Calculated properties

anatase TiO2, vanadium substitutional on titanium, net spin 0 μB at charge +1 and 1 μB at charge 0 | r2SCAN meta-GGA (remark: the host also self-traps holes; such values missed their lab check) | PL FWHM (0 K, hole capture, initial charge 0) 0.49 eV
amorphous SiO2 with a surface OH density of 4.1 nm⁻², band of the antisymmetric C-H stretch of CH3 bonded to O (the higher in wavenumber of 2 such; 3 modes per cell) at the reacting site after the step O-H* + O-Hf(OMe)3* → (O)2Hf(OMe)2* + MeOH (earlier: Hf(OMe)4 monomer binds at O-H and loses OMe as MeOH), 1.5 nm² cell | rev-vdW-DF2 (remark: such values missed their lab check in r2SCAN+rVV10; one small patch, and a learned potential made the glass; the product may have lower forms) | ω_harm (intensity-weighted mean) 2983 1/cm
O-modified Al(110) (6.7 O nm⁻² added to the bare surface), recoil ejection of Al from the surface, kick along the outward normal to the Al atom, which has 7 Al-Al and 4 Al-O bonds to the surface and lies 1.75 Å below the highest atom, 0.90 nm² cell at 0 K, one trajectory after a recoil of 8.683 eV | r²SCAN molecular dynamics | net upward shift of the aluminum atom 6.97 fs into the trajectory 0.54 Å | net upward shift of the aluminum atom 14.47 fs into the trajectory 1.07 Å | net upward shift of the aluminum atom 21.32 fs into the trajectory 1.52 Å | net upward shift of the aluminum atom 30.89 fs into the trajectory 2.05 Å | net upward shift of the aluminum atom 41.97 fs into the trajectory 2.58 Å | net upward shift of the aluminum atom 52.51 fs into the trajectory 3.03 Å
bare Rh(111), C atom (in CH3; bonded to 3 H, and to 3 Rh of the surface; one of 2 alike) of the adsorbed product of the step AlMe2* → AlMe* + Me* (earlier: AlMe3 monomer dissociates at its bond to Me), coverage 1.01 per nm² | r²SCAN+rVV10 (remark: the product may have lower forms) | length of the C–H bond 1.11 Å | shortest C(adsorbate)–Rh(surface) bond length 2.25 Å | C-Rh bond length to surface (max) 2.27 Å | height h above the top non-H atom of the adsorbate-free slab 1.7 Å